Calculated properties

According to HSE06 on r²SCAN+rVV10 geometries, a slab model of the orthorhombic Pca21 Hf0.5Zr0.5O2 (010) surface (free-standing, 4 cation layers) (polar axis: c, ordering: alternate Hf/Zr planes, surface substitution: O → 2 F, count on each face: 2 per 27 Å² cell) (remark: not checked against measurements) has a parent-crystal ΔE vs. bulk monoclinic (P21/c) of 66.5 meV per cation.
According to r²SCAN+rVV10, a slab model of the orthorhombic Pca21 ZrO2 (101) surface (free-standing, 8 cation layers) (top and bottom surfaces each with 1 adsorbed NH3 per 37 Å² cell, polar direction c) (remark: not checked against measurements) has a parent-crystal ΔE vs. bulk monoclinic (P21/c) of 34.8 meV per cation.
According to r²SCAN on r²SCAN+rVV10 geometries, a freestanding (100)-oriented cubic Fm-3m HfO2 thin film with a thickness of 8 cation layers (symmetry-restricted, without adsorbates) (remark: not checked against measurements) has a parent-crystal ΔE vs. bulk monoclinic (P21/c) of 233.2 meV per cation.